Calculated properties

1. the gas-phase abstraction MoCl4 + SiCl3 → MoCl3 + SiCl4: PW6B95-D3(BJ)//ωB97X-D3(BJ) (remark: the same calculation in ωB97M-V missed its lab check on transition metals' reaction enthalpies) enthalpy of reaction at 298 K -111.0 kJ mol⁻¹
2. a-InGaZnO (In:Ga:Zn = 3:1:1), O atom (bonded to 3 In; 3.00 Å from the defect) at an O vacancy with one H 3.6 Å away (charge -1; as H on metal; the missing O was bonded to 2 In and 1 Zn; the metals nearest to the vacant site are In at 1.6 Å, In at 2.1 Å, In at 2.2 Å, Zn at 2.6 Å and Zn at 3.1 Å): r2SCAN meta-GGA (remark: such values missed their lab check; a learned potential made the glass; it may ionize in a larger cell; metals trap two of the electrons, and in HSE06 such forms are almost never as stable as charge +1) NQCC C_Q for ¹⁷O -3.71 MHz, quadrupolar asymmetry parameter η_Q 0.53
3. a-InGaZnO (In:Ga:Zn = 1:2:1), Ga atom (bonded to 4 O; 3.98 Å from the defect) at an O vacancy holding one H (charge -1; as H on metal; the missing O was bonded to 1 In and 2 Ga; nearest metals Ga at 1.9 Å, In at 2.0 Å, Ga at 2.5 Å, Zn at 2.7 Å and In at 3.1 Å): r2SCAN meta-GGA (remark: not checked against measurements; a learned potential made the glass; metals trap two of the electrons, and in HSE06 such forms are almost never as stable as charge +1; includes a lasting rearrangement of the glass; without the cell's charged background, about 0.2 eV higher per unit of positive charge; with the core hole its sign may differ) Ga 1s binding energy shift in the initial-state approximation, relative to the Ga mean in the pristine film 0.57 eV, initial-state ΔBE(Ga 1s) vs. the same atom without the defect 0.03 eV
4. CH3CH2OH(ads) → CH3CHOH(ads) + H(ads) on Ru(0001) with 2.9 nm⁻² of preadsorbed trimethylenemethane, 1.02 nm² cell, tmm: trimethylenemethane: r2SCAN+rVV10//rev-vdW-DF2 (remark: the same calculation in rev-vdW-DF2 missed its lab check on clean surfaces' barriers; it binds differently on the clean surface) coverage-induced shift of the transition-state energy from its clean-surface value, both relative to the gas phase 1.15 eV
5. In2O3 in the amorphous phase, In atom (bonded to 6 O; 3.31 Å from the defect) at interstitial H (charge -1; as a hydroxyl; nearest metals In at 2.5 Å, In at 2.6 Å, In at 2.8 Å, In at 2.9 Å and In at 3.3 Å): r2SCAN meta-GGA (remark: such values missed their lab check, which had only other elements; a learned potential made the glass; it may ionize in a larger cell; metals trap two of the electrons, and in HSE06 such forms are almost never as stable as charge +1; the sign means little, as η is near 1) indium-115 quadrupolar coupling C_Q 206 MHz, quadrupolar asymmetry parameter η_Q 0.92
6. Ni(C2H5)Cl adsorbed on Al-terminated NiAl(100): optB88-vdW//rev-vdW-DF2 (remark: the same calculation in rev-vdW-DF2 missed its lab check) ΔE_form (ref. Ni(s), CH4(g), HCl(g), H2(g)) -1.78 eV
7. near-interface Ga dangling bond with three N back-bonds at Si3N4 on both polar faces of Al0.25Ga0.75N, 0.6 Å into the Al0.25Ga0.75N from interface 1, the metal face, (0001), of Al0.25Ga0.75N against Si3N4, total charge 0, reaction: Ga-H → bare Ga + H on a nearby anion: r2SCAN + transition-state theory with a kT/h prefactor (remark: one path at one site in one model; a route with other bond changes is lower; the products have a lower arrangement; not checked against measurements) log10 of the backward rate constant in s⁻¹, including ZPE correction, at 125 °C 4.1, log10 of the backward rate constant in s⁻¹, including ZPE correction, at 400 °C 7.9
8. bare Pd(111) surface, F atom (bonded to 3 Pd of the surface; one of 2 alike) of reacted ClF3 (split into Cl (on Pd) and 3 × F (on Pd)), coverage 0.95 per nm²: PBEsol ΔSCF on r2SCAN+rVV10 geometries (remark: its lab check passed, but had no case like this; other products may be lower) F 1s binding energy (referenced to the Fermi level, calibrated to one measured line) 682.05 eV
9. splitting of surface-bound SiH2I2 into surface-bound SiH2I and one iodine adatom on the molybdenum/silicon-terminated (110) face of tetragonal MoSi2: optB88-vdW//rev-vdW-DF2 (remark: the same calculation in rev-vdW-DF2 missed its lab check; it probably has a faster way to split; further bonds break past the saddle) activation barrier relative to the adsorbed reactant 0.17 eV, E_TS − E(gas-phase reactant) -2.54 eV
10. near-interface O interstitial at Al2O3 on GaN(0001), 0.0 Å into the GaN from interface 2, the N face, (000-1), of GaN against Al2O3, bonded to 3 Ga at charge +2, bonded to 3 Al at charge -2: HSE06 hybrid DFT (remark: one site in one model; not converged with the cell's size; its depth differs with its charge; this method missed its lab check) effective correlation energy U for defect charge q = -1 -1.51 eV
11. gaseous Ru(CO)(tBu-dad), name: carbonyl(1,4-di-tert-butyl-1,4-diazabutadiene)ruthenium: B2GP-PLYP-D3(BJ)//ωB97X-D3(BJ) (remark: not checked against measurements; a ground state's spin is unsure) IE_v 6.63 eV, adiabatic ionization energy (rearranged cation) 6.36 eV, VEA 0.15 eV, EA_adiab 0.65 eV
12. alpha-Al2O3, pair made of a Hf-on-Al substitution and a Zr-on-Al substitution (Hf_Al–Zr_Al), charge +1, spin 1/2, about C3 symmetry, nucleus: Al with 6 O at 1.83 to 2.01 Å, 3.49 Å from the atom with the most spin, mean of 3 alike: PBEsol on HSE06 geometries (remark: the isotropic part lacks core polarization) ²⁷Al isotropic hyperfine coupling constant 3.07 MHz, ²⁷Al dipolar hyperfine coupling b (A_∥ = a_iso + 2b) 0.46 MHz
13. orthorhombic (Pca2_1) HfO2(111) ferroelectric capacitor with Ru(0001) electrodes at zero bias, 8 cation planes thick, hcp Ru strained to fit the film, abrupt single-domain model, polarization counted from cubic fluorite, planes counted from the interface that the polarization points away from: r2SCAN+rVV10 (remark: not checked against measurements) LDOS at E_F (cation plane 7) 0.0062 per eV per cation, LDOS at E_F (cation plane 8) 0.13 per eV per cation
14. α-cristobalite SiO2(101) surface with 4.9 single silanol groups per nm², band of the Si-O stretch of OH bonded to Si (mixed with the bend of OH bonded to Si; motion of the slab's own bonds; the higher in wavenumber of 2 such; one mode per cell) at the reacting site after the step O-SiMe3* + MoO2Cl2 → O-MoO2Cl* + SiMe3Cl (earlier: SiMe3(NMe2) binds at O-H and loses NMe2 as HNMe2), 1.6 nm² cell: rev-vdW-DF2 (remark: such values missed their lab check in r2SCAN+rVV10; the product may have lower forms) vibrational frequency in the harmonic approximation 961 cm⁻¹
15. single chlorine atom on the (211) face of tungsten: GGA-PBEsol (remark: the same calculation in r2SCAN+rVV10 missed its lab check on barriers) minimum activation energy for surface diffusion by hopping 0.497 eV, activation energy for surface diffusion by hopping, second-lowest-barrier direction 0.925 eV
16. ordered In0.25Al0.75P [P-43m], Gd-on-In substitution (Gd_In), an ordered alloy: DD-RSH-CAM stable dopant charge state q (the only one) 0.00 e